DFT results

cubic MgO (Fm-3m), sodium atom occupying a magnesium lattice site neighboring a sodium atom occupying a magnesium lattice site, charge -1, spin 1/2, about C2v symmetry, nucleus: Mg with 6 O at 2.07 to 2.19 Å, 4.49 Å from the atom with the most spin, mean of 2 alike
functional: r²SCAN on HSE06 geometries
remark: HSE06, which gave the structure, may spread the hole too far; the isotropic part lacks core polarization
isotropic ²⁵Mg hyperfine coupling a: 0.92 MHz
axial ²⁵Mg hyperfine coupling b (A∥ = a + 2b): -0.18 MHz